Simulation summary

crystal; system; functional; remark; nuclear quadrupole coupling constant C_Q of ¹⁷O [MHz]
amorphous indium gallium zinc oxide with an atomic ratio of In:Ga:Zn = 1:2:1; "O atom (bonded to 2 In and 2 Zn; 3.99 Å from the defect) at an O vacancy with one H 2.3 Å away (charge -1; as H on metal; the missing O was bonded to 1 In, 2 Ga and 1 Zn; the metals nearest to the vacant site are Ga at 1.6 Å, In at 1.7 Å, Ga at 2.5 Å, Zn at 2.6 Å and In at 3.7 Å)"; LAK on r²SCAN geometries; "such values missed their lab check; a learned potential made the glass; metals trap two of the electrons, and in HSE06 such forms are almost never as stable as charge +1"; -1.52